Simulation summary

crystal, method, remark, result
a-As–Se (45 at.% As and 55 at.% Se), r²SCAN+rVV10, a learned potential made the glass, site-averaged As Born charge 1.47 e; site-averaged Se Born charge -1.21 e
"a-AlSiON (28.4 at.% Al, 12.8 at.% Si, 40 at.% O and 18.8 at.% N)", r²SCAN+rVV10, a learned potential made the glass, site-averaged Al Born charge 2.77 e; site-averaged N Born charge -2.23 e; site-averaged O Born charge -1.93 e; site-averaged Si Born charge 3.16 e
amorphous titanium tellurium oxide (Ti0.42Te0.58O2), r²SCAN+rVV10, a learned potential made the glass, site-averaged O Born charge -2.39 e; site-averaged Te Born charge 4.41 e; site-averaged Ti Born charge 5.27 e
"amorphous bismuth lead barium oxide (Pb/(Bi+Pb+Ba) = 0.37, Ba/(Bi+Pb+Ba) = 0.2)", r²SCAN+rVV10, a learned potential made the glass, site-averaged Ba Born charge 2.78 e; site-averaged Bi Born charge 3.38 e; site-averaged O Born charge -2.43 e; site-averaged Pb Born charge 2.55 e
amorphous Ge10Si5S85, r²SCAN+rVV10, a learned potential made the glass, site-averaged Ge Born charge 2.36 e; site-averaged S Born charge -0.42 e; site-averaged Si Born charge 2.43 e
"a-Ge–As–Se (5 at.% Ge, 23 at.% As and 72 at.% Se)", r²SCAN+rVV10, a learned potential made the glass, site-averaged As Born charge 1.70 e; site-averaged Ge Born charge 2.45 e; site-averaged Se Born charge -0.71 e
amorphous B37H32C31 at 2.208 g/cm³, r²SCAN+rVV10, a learned potential made the glass; the glass is under strong stress, site-averaged B Born charge 0.81 e; site-averaged C Born charge -0.91 e; site-averaged H Born charge -0.09 e
"a-SiAlON (33.8 at.% Si, 7.4 at.% Al, 18.8 at.% O and 40 at.% N)", r²SCAN+rVV10, a learned potential made the glass, site-averaged Al Born charge 2.77 e; site-averaged N Born charge -2.32 e; site-averaged O Born charge -1.97 e; site-averaged Si Born charge 3.23 e
"a-B0.648N0.352:H (12 at.% H, ρ = 2.640 g/cm³)", r²SCAN+rVV10, a learned potential made the glass, site-averaged B Born charge 1.23 e; site-averaged H Born charge -0.13 e; site-averaged N Born charge -2.23 e
amorphous hafnium scandium oxide (Sc/(Hf+Sc) = 0.33), r²SCAN+rVV10, a learned potential made the glass, site-averaged Hf Born charge 4.97 e; site-averaged O Born charge -2.49 e; site-averaged Sc Born charge 3.82 e
"amorphous hafnium lanthanum titanium oxide (La/(Hf+La+Ti) = 0.19, Ti/(Hf+La+Ti) = 0.16)", r²SCAN+rVV10, a learned potential made the glass, site-averaged Hf Born charge 4.98 e; site-averaged La Born charge 4.34 e; site-averaged O Born charge -2.50 e; site-averaged Ti Born charge 4.46 e
"a-Si–Te–Se (23 at.% Si, 51 at.% Te and 26 at.% Se)", r²SCAN+rVV10, a learned potential made the glass, site-averaged Se Born charge -1.41 e; site-averaged Si Born charge 2.26 e; site-averaged Te Born charge -0.29 e
amorphous Ta71Ti17Ge12 oxide, r²SCAN+rVV10, a learned potential made the glass, site-averaged Ge Born charge 4.08 e; site-averaged O Born charge -2.42 e; site-averaged Ta Born charge 6.14 e; site-averaged Ti Born charge 4.93 e
amorphous Sn40In36Si24 oxide, r²SCAN+rVV10, a learned potential made the glass, site-averaged In Born charge 3.33 e; site-averaged O Born charge -1.98 e; site-averaged Si Born charge 3.33 e; site-averaged Sn Born charge 3.99 e
amorphous Hf45Si28Mg18Ti9 oxide, r²SCAN+rVV10, a learned potential made the glass, site-averaged Hf Born charge 4.82 e; site-averaged Mg Born charge 2.19 e; site-averaged O Born charge -2.16 e; site-averaged Si Born charge 3.49 e; site-averaged Ti Born charge 4.36 e
"amorphous silicon boron phosphorus oxide (B/(Si+B+P) = 0.32, P/(Si+B+P) = 0.1)", r²SCAN+rVV10, a learned potential made the glass; the cells have voids, site-averaged B Born charge 2.26 e; site-averaged O Born charge -1.56 e; site-averaged P Born charge 3.32 e; site-averaged Si Born charge 3.26 e
"amorphous indium silicon zinc oxide (Si/(In+Si+Zn) = 0.3, Zn/(In+Si+Zn) = 0.2)", r²SCAN+rVV10, a learned potential made the glass, site-averaged In Born charge 3.21 e; site-averaged O Born charge -1.93 e; site-averaged Si Born charge 3.22 e; site-averaged Zn Born charge 2.11 e
"a-Ge–Te–Se (48 at.% Ge, 14 at.% Te and 38 at.% Se)", r²SCAN+rVV10, a learned potential made the glass, site-averaged Ge Born charge 2.16 e; site-averaged Se Born charge -2.10 e; site-averaged Te Born charge -1.80 e
"a-In–Ge–Se (9 at.% In, 38 at.% Ge and 53 at.% Se)", r²SCAN+rVV10, a learned potential made the glass, site-averaged Ge Born charge 2.21 e; site-averaged In Born charge 3.34 e; site-averaged Se Born charge -2.17 e
"amorphous hafnium silicon aluminum yttrium oxide (Si/(Hf+Si+Al+Y) = 0.25, Al/(Hf+Si+Al+Y) = 0.22, Y/(Hf+Si+Al+Y) = 0.22)", r²SCAN+rVV10, a learned potential made the glass, site-averaged Al Born charge 2.89 e; site-averaged Hf Born charge 4.65 e; site-averaged O Born charge -2.11 e; site-averaged Si Born charge 3.33 e; site-averaged Y Born charge 3.78 e
amorphous gallium germanium oxide (Ge/(Ga+Ge) = 0.3), r²SCAN+rVV10, a learned potential made the glass, site-averaged Ga Born charge 2.98 e; site-averaged Ge Born charge 3.46 e; site-averaged O Born charge -1.89 e
amorphous Al75Te25 oxide, r²SCAN+rVV10, a learned potential made the glass, site-averaged Al Born charge 2.88 e; site-averaged O Born charge -1.92 e; site-averaged Te Born charge 3.84 e
"amorphous hafnium magnesium lanthanum oxide (Mg/(Hf+Mg+La) = 0.4, La/(Hf+Mg+La) = 0.05)", r²SCAN+rVV10, a learned potential made the glass, site-averaged Hf Born charge 4.78 e; site-averaged La Born charge 4.20 e; site-averaged Mg Born charge 2.09 e; site-averaged O Born charge -2.34 e
"amorphous hafnium lanthanum aluminum oxide (La/(Hf+La+Al) = 0.37, Al/(Hf+La+Al) = 0.11)", r²SCAN+rVV10, a learned potential made the glass, site-averaged Al Born charge 2.84 e; site-averaged Hf Born charge 4.78 e; site-averaged La Born charge 4.19 e; site-averaged O Born charge -2.48 e
"amorphous titanium zirconium lanthanum oxide (Zr/(Ti+Zr+La) = 0.32, La/(Ti+Zr+La) = 0.18)", r²SCAN+rVV10, a learned potential made the glass, site-averaged La Born charge 4.44 e; site-averaged O Born charge -2.59 e; site-averaged Ti Born charge 4.88 e; site-averaged Zr Born charge 5.34 e
"amorphous zinc magnesium hafnium indium oxide (Mg/(Zn+Mg+Hf+In) = 0.28, Hf/(Zn+Mg+Hf+In) = 0.21, In/(Zn+Mg+Hf+In) = 0.05)", r²SCAN+rVV10, a learned potential made the glass, site-averaged Hf Born charge 4.69 e; site-averaged In Born charge 3.12 e; site-averaged Mg Born charge 2.05 e; site-averaged O Born charge -2.14 e; site-averaged Zn Born charge 2.05 e
"amorphous zinc aluminum indium silicon oxide (Al/(Zn+Al+In+Si) = 0.26, In/(Zn+Al+In+Si) = 0.13, Si/(Zn+Al+In+Si) = 0.06)", r²SCAN+rVV10, a learned potential made the glass, site-averaged Al Born charge 2.71 e; site-averaged In Born charge 3.10 e; site-averaged O Born charge -1.95 e; site-averaged Si Born charge 3.24 e; site-averaged Zn Born charge 2.08 e
amorphous aluminum silicon oxide (Si/(Al+Si) = 0.31), r²SCAN+rVV10, a learned potential made the glass, site-averaged Al Born charge 2.78 e; site-averaged O Born charge -1.75 e; site-averaged Si Born charge 3.15 e
"amorphous hafnium zirconium tantalum niobium oxide (Zr/(Hf+Zr+Ta+Nb) = 0.24, Ta/(Hf+Zr+Ta+Nb) = 0.21, Nb/(Hf+Zr+Ta+Nb) = 0.17)", r²SCAN+rVV10, a learned potential made the glass, site-averaged Hf Born charge 5.24 e; site-averaged Nb Born charge 5.79 e; site-averaged O Born charge -2.53 e; site-averaged Ta Born charge 6.13 e; site-averaged Zr Born charge 5.30 e
"amorphous gallium tin indium zinc oxide (Sn/(Ga+Sn+In+Zn) = 0.28, In/(Ga+Sn+In+Zn) = 0.22, Zn/(Ga+Sn+In+Zn) = 0.21)", r²SCAN+rVV10, a learned potential made the glass, site-averaged Ga Born charge 2.99 e; site-averaged In Born charge 3.26 e; site-averaged O Born charge -2.06 e; site-averaged Sn Born charge 3.99 e; site-averaged Zn Born charge 2.16 e
"a-Ge–As–Se (5 at.% Ge, 27 at.% As and 68 at.% Se)", r²SCAN+rVV10, a learned potential made the glass, site-averaged As Born charge 1.65 e; site-averaged Ge Born charge 2.42 e; site-averaged Se Born charge -0.83 e
amorphous titanium niobium oxide (Nb/(Ti+Nb) = 0.2), r²SCAN+rVV10, a learned potential made the glass, site-averaged Nb Born charge 6.43 e; site-averaged O Born charge -2.71 e; site-averaged Ti Born charge 5.42 e